| crystal | space group | case | functional | remark | result |
|---|---|---|---|---|---|
| H/Si(100)-(2×1) (1 ML, one H per dimer atom) | - | N atom (in FN; bonded to F, and to 2 Si of the surface) of reacted NF3 (split into FN (on Si) and 2 × F (on Si)), areal coverage of 0.85 per square nanometer | PBEsol ΔSCF on r2SCAN+rVV10 geometries | not checked against measurements; other products may be lower; less sure, as electrons probably drifted into a level that the hole pulls down | EB(N 1s) − EB(N 1s of N bonded to 3 F in gas-phase NF3) -10.34 eV |
| SiO2/Si3N4 | - | N atom (bonded to 3 Si at 1.71 to 1.77 Å; 1.7 Å from the defect's centre; 5.0 Å into the amorphous Si3N4 from the interface) at a Si dangling bond (backed by three N) (charge +1; 6.4 Å into the amorphous Si3N4 from the interface) in a stack | PBEsol ΔSCF on HSE06 geometries | atoms' shifts narrowly missed their lab check; one small model of the interface | N 1s chemical shift relative to the same atom in the absence of the defect 0.80 eV; initial-state component of the N 1s CLS vs. the same atom in the defect-free cell 0.76 eV; final-state contribution to the N 1s core-level shift relative to the same atom without the defect 0.04 eV |
| hydroxylated wurtzite ZnO(0001) with a bridging OH density of 5.6 × 10¹⁴ cm⁻² | - | N atom (in C6H18N3Zr; bonded to 2 C and Zr, and to Zn of the surface; one of 2 alike) of the adsorbed product of the step O-H* + Zr(NMe2)4 → O-Zr(NMe2)3* + HNMe2, areal coverage of 0.92 per square nanometer | r2SCAN ΔSCF on r2SCAN+rVV10 geometries | not checked against measurements; the slab has an unscreened polarization field; the product may have lower forms | N 1s binding energy shift with respect to N bound to 2 C and one Zr in gas-phase TDMAZr -1.96 eV; initial-state N 1s binding-energy shift vs. N bound to 2 C and Zr in Zr(NMe2)4(g) -0.89 eV; final-state (screening) part of the N 1s shift (relative to N bonded to 2 C and Zr in gaseous Zr(NMe2)4) -1.07 eV |
| Si3N4/GaN stack with interfaces on the polar GaN faces | - | N atom (bonded to 1 H at 1.04 Å, 2 Si at 1.78 to 1.89 Å and 1 Ga at 2.20 Å; 1.5 Å into the amorphous Si3N4 from the interface at the Ga face (0001) of GaN) in a stack | HSE06 ΔSCF | atoms' shifts narrowly missed their lab check; one small model of the interface; includes this model's interface dipole | EB − ⟨EB⟩ for N 1s (average taken inside the GaN) 1.38 eV |
| fluorinated (-111) facet of m-HfO2 (θ_F = 18.3 nm⁻²) | - | N atom (bonded to 2 C and Si, and to Hf of the surface; one of 2 alike) of intact adsorbed SiMe2(NMe2)2, areal coverage of 0.76 per square nanometer | PBEsol ΔSCF on r2SCAN+rVV10 geometries | not checked against measurements; the surface is metastable, as it has a lower form; a bond of the surface opens | N 1s BE shift referenced to N attached to 2 C and one Si in BDMADMS vapor 2.82 eV |
| amorphous SiO2 with 4.1 OH groups/nm² | - | N atom (in C11H24HfN3; bonded to H, 2 C and Hf; donating an H bond to O) of reacted HfCp(NMe2)3 (turned into C11H24HfN3 (with H from the slab, on O)), areal coverage of 0.69 per square nanometer | HSE06 ΔSCF on r2SCAN+rVV10 geometries | not checked against measurements; one small patch, and a learned potential made the glass; the surface is metastable, as it has a lower form; other products may be lower | shift in N 1s core-electron binding energy (CEBE) from N coordinated to 2 C and one Hf in an isolated HfCp(NMe2)3 molecule 2.41 eV |
| β-Si3N4 | P63/m, no. 176 | defect pair of an interstitial hydrogen atom and carbon substituting for silicon, charge -3, atom: N with 1 C at 1.53 Å and 2 Si at 1.69 to 1.74 Å, 1.5 Å from the defect | PBEsol ΔSCF on r2SCAN geometries | such values missed their lab check | N 1s BE shift referenced to the same crystallographic site in the pristine host -1.23 eV; N 1s XPS chemical shift vs. the mean of all nitrogen sites in the defect-free crystal -1.52 eV |
| hydroxylated cubic bixbyite In2O3(111) (3.4 bridging OH/nm²) | - | N atom (in C9H24HfN3; bonded to 2 C and Hf, and to In of the surface) of the adsorbed product of the step O-H* + Hf(NEtMe)4 → O-Hf(NEtMe)3* + HNEtMe, areal coverage of 0.56 per square nanometer | PBEsol ΔSCF on r2SCAN+rVV10 geometries | not checked against measurements; the product may have lower forms | N 1s binding energy shift vs. N bound to 2 C and Hf in gaseous TEMAH -0.70 eV |
| bare Cu(111) | - | N atom (in C2H6N; bonded to 2 C, and to 2 Cu of the surface) of the adsorbed product of the step SiMe3* → SiMe2* + Me* (earlier: SiMe3(NMe2) dissociates at its bond to NMe2), coverage 1.14 per nm² | PBEsol ΔSCF on r2SCAN+rVV10 geometries | not checked against measurements; the product may have lower forms | shift in nitrogen 1s binding energy, after adding the work function of the surface without adsorbate, from that of N bonded to 2 C and one Si in N,N-dimethyltrimethylsilylamine vapour -1.05 eV |
| bare C54-TiSi2(001) | - | N atom (in C4H10N; bonded to 2 C, and to Si and Ti of the surface) of reacted Ta(NtBu)(NEt2)3 (split into C12H29N3Ta (on Si and Ti) and C4H10N (on Si and Ti)), coverage 0.64 per nm² | r2SCAN ΔSCF on r2SCAN+rVV10 geometries | not checked against measurements; the thin slab distorts; the surface is metastable, as it has a lower form; other products may be lower | core-level N 1s binding-energy shift (relative to N bonded to 2 C and Ta in gaseous Ta(NtBu)(NEt2)3, after adding the adsorbate-free surface's work function) -0.50 eV; initial-state part of the N 1s shift (relative to N bonded to 2 C and Ta in gaseous Ta(NtBu)(NEt2)3, after adding the adsorbate-free surface's work function) 1.45 eV; final-state (screening) part of the N 1s shift (relative to N bonded to 2 C and Ta in gaseous Ta(NtBu)(NEt2)3, after adding the adsorbate-free surface's work function) -1.95 eV |
| zinc-blende BN | - | silicon substituting for boron, charge +1, atom: N with 3 B at 1.57 Å and 1 Si at 1.68 Å, 1.7 Å from the defect | HSE06 ΔSCF on r2SCAN geometries | such values missed their lab check | N 1s core-level shift relative to the perfect crystal 1.03 eV |
| bare RuAl(110) | - | N atom (bonded to 2 N, and to Ru of the surface) of intact adsorbed benzotriazole, coverage 1.00 per nm² | r2SCAN ΔSCF on r2SCAN+rVV10 geometries | not checked against measurements | core-level N 1s binding-energy shift (relative to N bonded to 2 N in gaseous benzotriazole, after adding the adsorbate-free surface's work function) -1.86 eV; initial-state part of the N 1s shift (relative to N bonded to 2 N in gaseous benzotriazole, after adding the adsorbate-free surface's work function) 1.29 eV; final-state (screening) part of the N 1s shift (relative to N bonded to 2 N in gaseous benzotriazole, after adding the adsorbate-free surface's work function) -3.15 eV |
| uncovered (111) face of iridium | - | N atom (bonded to 2 C and Ti) of intact adsorbed Ti(NMe2)4, areal coverage of 0.98 per square nanometer | PBEsol ΔSCF on r2SCAN+rVV10 geometries | not checked against measurements; the hole is probably overscreened in this small cell; a charge-transfer final state, so the main line may lie higher | N 1s core-electron binding energy shift (ΔCEBE) referenced to N attached to 2 C and one Ti in gaseous Ti(N(CH3)2)4 after addition of the work function of the surface without adsorbates 0.52 eV |
| (001)Si/Si4O5N2 structure | - | N atom (bonded to 3 Si at 1.70 to 1.71 Å; 3.7 Å into the amorphous Si4O5N2 from the interface) in a stack | HSE06 ΔSCF | atoms' shifts narrowly missed their lab check; one small model of the interface | N 1s core-level shift with respect to the mean binding energy in the a-Si4O5N2 interior 0.03 eV |
| Al2SiO5/GaN(0001) interface | - | N atom (bonded to 1 H at 1.02 Å and 3 Ga at 1.94 to 1.96 Å; 1.0 Å into the GaN from the interface at the N face (000-1) of GaN) in a stack | HSE06 ΔSCF | atoms' shifts narrowly missed their lab check; one small model of the interface | EB − ⟨EB⟩ for N 1s (average taken inside the GaN) 0.92 eV |
| GaN(0001) with 0.75 ML NH2 and 0.25 ML NH3 together capping every top Ga atom | - | surface N atom (bonded to 4 Ga; 2.6 Å below the surface's top heavy atom; one of 12 alike) | PBEsol ΔSCF on r2SCAN+rVV10 geometries | its lab check passed, but had no case like this; the slab has an unscreened polarization field; the slab's own field lowers the top's lines by roughly 0.2 eV against the substrate's | ΔEB(N 1s) relative to the substrate line -0.01 eV |